Computed values

When the surface reaction CHCCHO_ads → CHCCO_ads + H_ads on single-crystal Rh(100) is calculated with harmonic transition-state theory on optB88-vdW//rev-vdW-DF2 (remark: the same calculation in rev-vdW-DF2 missed its lab check on barriers), the log10 of the forward rate coefficient in s⁻¹ at 200 °C is 5.9, the log10 of the forward rate coefficient in s⁻¹ at 300 °C is 7.3, the log10 of the forward rate coefficient in s⁻¹ at 400 °C is 8.3, the 300 °C reverse rate constant per site at unit coverages, log10(k/s⁻¹) is 5.1 and the log10 of the reactive uptake coefficient per gas-surface collision at T = 300 °C is 0.0.